DFT results

[PW91] HfTiN (Pmn21), (100) surface, 6.3 Å film: specific surface energy = 2.48 J m-2